First-principles data

TaCO4 (space group R-3) / r²SCAN / theoretical density: 4.74 g/cc / energy relative to the most stable decomposition products: 40 meV atom⁻¹ / atomisation energy per atom: 6.76 eV/atom
NaRaP (space group Pnma, orthorhombic), (001) surface plane / r²SCAN / surface energy σ: 0.51 J/m^2
NaBO2 (sodium metaborate) (space group R-3c, rhombohedral) / HSE06 / calculated Eg (direct): 6.04 eV
SrCaAu2As2 (space group Pnnm, orthorhombic), (211) surface plane / r2SCAN+rVV10 / surface energy σ: 0.85 J/m^2
Mg3InN3 (space group P-31m, trigonal) / r²SCAN / volume per atom: 12.7 Å3/atom
NiV2Cl6 (space group R-3, rhombohedral) / r2SCAN+U / volume per atom: 22.3 Å3/atom
FePd6Au (space group Fm-3m, cubic) / r²SCAN / largest atomic magnetic moment: 3.62 μ_B / magnetic polarization J: 0.52 T / magnitude of the spin polarisation P at the Fermi energy: 63 % / energy gain of the FM state over the most stable alternative spin configuration: 61 meV per magnetic atom
Cs4(CN)Br3 (space group R3m), (01-12) surface / r²SCAN / surface energy σ: 0.15 J/m^2